Simulation summary

At the PBEsol on HSE06 geometries level, the Mg-S pair (Mg(Hf)–S(O)) in monoclinic HfO₂ [P2₁/c] (charge -1, spin 1/2, on the O site with 3 Hf at a mean 2.08 Å, about C1 symmetry, nucleus: S with 1 O at 2.31 Å, 1 Mg at 2.36 Å and 3 Hf at 2.47 to 2.88 Å, part of the defect and with the most spin) (remark: this charge is never the stable one) shows a ³³S nuclear quadrupole coupling constant of -31.4 MHz and a site spin magnetisation (Voronoi-cell integration) of 0.454 electrons.

According to DFT-HSE06, the Ga-S pair (Ga(Ge)–S(Ge)) in diamond-cubic Ge [Fd3̄m] (at the measured lattice, charge 0, spin 1/2, about C3v symmetry, nucleus: S with 3 Ge at 2.48 to 2.49 Å and 1 Ga at 2.52 Å, part of the defect, 2.48 Å from the atom with the most spin) (remark: the cell is far too small for this state; sensitive to the k-mesh) has a ³³S nuclear quadrupole coupling constant of 9.81 MHz, an EFG asymmetry parameter η of 0.00, a site spin magnetisation (Voronoi-cell integration) of 0.058 electrons, a Ns↑ − Ns↓ in the atom's PAW sphere of 0.047 electrons, a site-projected net spin of p character (PAW sphere) of -0.006 electrons and a Nd↑ − Nd↓ in the atom's PAW sphere of 0.003 electrons.

At the PBEsol on HSE06 geometries level, S on N's site next to S on N's site in wurtzite AlN [P63mc] (charge -1, spin 1/2, about Cs symmetry, nucleus: S with 4 Al at 2.21 to 2.25 Å, part of the defect, 2.25 Å from the atom with the most spin) shows a ³³S nuclear quadrupole coupling constant of 2.89 MHz and a site spin magnetisation (Voronoi-cell integration) of 0.003 electrons.

According to PBEsol on HSE06 geometries, the Li-S pair (Li(Ga)–S(N)) in wurtzite GaN [P6₃mc] (charge +1, spin 1, about Cs symmetry, nucleus: S with 3 Ga at 2.26 to 2.29 Å and 1 Li at 2.29 Å, part of the defect, 3.13 Å from the atom with the most spin) has a ³³S nuclear quadrupole coupling constant of 6.23 MHz and a site spin magnetisation (Voronoi-cell integration) of 0.086 electrons.